| compound | space group | method | density [g/cm³] | cohesive energy [eV/atom] | states at Fermi level [per eV per atom] |
|---|---|---|---|---|---|
| orthorhombic Ti$_4$GaN$_2$ | No. 63 | DFT-r2SCAN | 5.43 | 5.83 | 0.417 |